1. Si (space group Fd-3m), interstitial V at the 90° Shockley partial, Burgers vector 1/6⟨112⟩, line along ⟨110⟩, glide plane (111), core structure: glide set, with the single-period reconstruction, one defect per 15.4 Å of line: r2SCAN meta-GGA (remark: not checked against measurements) core-site defect level (+2/+1) above bulk Ev 0.13 eV, core-site defect level (+1/0) above bulk Ev 0.26 eV, +2/+1 charge-state transition energy in the bulk crystal, away from the dislocation, referenced to the bulk valence band edge 0.21 eV, +1/0 charge-state transition energy in the bulk crystal, away from the dislocation, referenced to the bulk valence band edge 0.57 eV
2. cubic gallium antimonide (space group F-43m, cubic), substitutional Fe on the Ga site at the Ga-core 30° Shockley partial, Burgers vector 1/6⟨112⟩, line along ⟨110⟩, glide plane (111), core structure: glide set, with its core atoms paired along the line, one defect per 17.3 Å of line: HSE06 on r2SCAN geometries (remark: not checked against measurements; one charge is missing in this method; includes the potential of a charged line, which depends on the cell; an electronic state is unsure) core-site defect level (0/-1) above bulk Ev 0.15 eV